In2ZnGeO6 (P-3m1) by DFT (LDA) (remark: without LO-TO splitting) -> highest phonon wavenumber at q = 0 (without LO–TO splitting) 670 cm⁻¹
Co2NiAl (P4/mmm), -3% uniaxial strain along [110], other dimensions held by HSE03 (remark: without LO-TO splitting) -> highest phonon wavenumber at q = 0 (without LO–TO splitting) 366 cm⁻¹
Pt2NaTe3 (R-3m) by DFT (PBEsol) (remark: without LO-TO splitting) -> highest phonon wavenumber at q = 0 (without LO–TO splitting) 189 cm⁻¹
AlMoTi2N2 (Imm2) by DFT (PBEsol) (remark: without LO-TO splitting) -> highest phonon wavenumber at q = 0 (without LO–TO splitting) 675 cm⁻¹
cubic perovskite MgCsCl3 by DFT (PBEsol) (remark: without LO-TO splitting) -> highest phonon wavenumber at q = 0 (without LO–TO splitting) 246 cm⁻¹
Ag3SO4F (P-43m), -2% strain applied along the [110] axis by hybrid DFT (HSE06) (remark: without LO-TO splitting) -> highest phonon wavenumber at q = 0 (without LO–TO splitting) 1091 cm⁻¹
GaGd3O (Pm-3m) by hybrid DFT (HSE06) (remark: not the ground state; without LO-TO splitting) -> highest phonon wavenumber at q = 0 (without LO–TO splitting) 344 cm⁻¹
TiVWC3 (P-6) by DFT (r2SCAN) (remark: without LO-TO splitting) -> highest phonon wavenumber at q = 0 (without LO–TO splitting) 671 cm⁻¹
Zn2Cd2CaTe5 (R3m) by DFT (r2SCAN) (remark: without LO-TO splitting) -> highest phonon wavenumber at q = 0 (without LO–TO splitting) 232 cm⁻¹
As2Se3 (P-3m1), +2.4% biaxial strain in the (0001) plane by r²SCAN+D3(BJ) (remark: without LO-TO splitting) -> highest phonon wavenumber at q = 0 (without LO–TO splitting) 246 cm⁻¹
Zr2Mo3Ir (R-3m), +1.5% shear strain between [11-20] and [1-100] by DFT (r2SCAN) (remark: without LO-TO splitting) -> highest phonon wavenumber at q = 0 (without LO–TO splitting) 297 cm⁻¹
Zn3PbSe2Te2 (Cm) by DFT (r2SCAN) (remark: without LO-TO splitting) -> highest phonon wavenumber at q = 0 (without LO–TO splitting) 215 cm⁻¹
LaIrZn (P-6m2) by PET-OMat-S (machine-learned potential) (remark: without LO-TO splitting) -> highest phonon wavenumber at q = 0 (without LO–TO splitting) 215 cm⁻¹
AlIn3N3Sb (P3m1) by DFT (PBEsol) (remark: without LO-TO splitting) -> highest phonon wavenumber at q = 0 (without LO–TO splitting) 691 cm⁻¹
Zn2HgCd3Te6 (Cm), under biaxial strain of +3% in the (100) plane by PET-MAD-S 1.6 (machine-learned potential) (remark: without LO-TO splitting) -> highest phonon wavenumber at q = 0 (without LO–TO splitting) 169 cm⁻¹
Bi2Al2Ca (R-3m) by DFT (PBEsol) (remark: without LO-TO splitting) -> highest phonon wavenumber at q = 0 (without LO–TO splitting) 388 cm⁻¹